1. trigonal Zn₂Al₇ (space group P-31m, no. 162), (10-10) surface plane, 12.7 Å film: r²SCAN+D3(BJ) density of states within about 0.2 eV of the Fermi energy 0.394 states/eV per atom
2. rhombohedral Mg₂InN (space group R-3m, no. 166), (11-20) surface plane, 6.4 Å film: optB88-vdW (remark: doubtful: it includes the strain energy of another functional's geometry) specific surface energy 1.27 J/m2
3. monoclinic MoReS₄ (space group Pc, no. 7), two-dimensional structure, 1 layer: r²SCAN (remark: doubtful: it includes the strain energy of another functional's geometry) enthalpy of formation -0.65 eV per atom
4. rhombohedral MgPb₃S₄ (space group R-3m, no. 166), (11-20) surface plane, 8.1 Å film: LDA ionization energy 5.04 eV
5. monoclinic GaS (space group C2/m, no. 12): rev-vdW-DF2 hole eff. mass (directional harmonic avg.) 0.610 m_0
6. MgCuP (space group P4/nmm), (001) surface, 6.1 Å film: PBEsol ionization energy 3.06 eV
7. monoclinic Ga₃P₂As (space group Cc, no. 9): HSE06 theoretical lowest direct bandgap 2.190 eV
8. Ni3Sn (space group I4/mmm), (100) surface, 3.8 Å film: PET-OMat-S (machine-learned potential) specific surface energy 1.58 J/m2
9. tetragonal Mn₃N₂ (space group I4/mmm, no. 139), beryllium substituting for manganese (5-fold site), 1 in 24: PBEsol density of states within about 0.4 eV of the Fermi energy 0.623 states/eV per atom, degree of spin polarisation around E_F 1.07 %, total spin magnetic moment of the cell 3.802 μ_B, maximum local spin moment 2.364 μ_B
10. CoNiCu2 (space group P-6m2): HSE06 (remark: doubtful: it includes the strain energy of another functional's geometry) enthalpy of formation 0.07 eV per atom
11. M-type LuTaO4 (space group C2/c), In substituting for Lu, 1 in 4: BEEF-vdW ΔE_sub 5.90 eV
12. orthorhombic Cs₂Li₄AsSb (space group Pmm2, no. 25), platinum substituting for lithium (next to 1 As, 3 Li and 2 Sb), 1 in 16: optB88-vdW (remark: doubtful) total spin magnetic moment of the cell 0.496 μ_B, maximum local spin moment 0.132 μ_B
13. monoclinic Ga₂SeS (space group Pm, no. 6), two-dimensional structure, 1 layer: LDA CBM depth below vacuum 3.96 eV
14. tetragonal Ta₂NbO₆ (space group P4₂/mnm, no. 136), scandium substituting for niobium, 1 in 4: r²SCAN density of states within about 0.4 eV of the Fermi energy 0.314 states/eV per atom
15. VNbO4 (space group Pmma): OFR2 theoretical maximum bandgap in the neighbourhood of the Fermi energy 1.681 eV, theoretical E_LUMO − E_HOMO 0.000 eV
16. hexagonal Pd₂Sn₃ (space group P6₃/mmc, no. 194), silver substituting for palladium, 1 in 12: HSE06 density of states within about 0.4 eV of the Fermi energy 0.297 states/eV per atom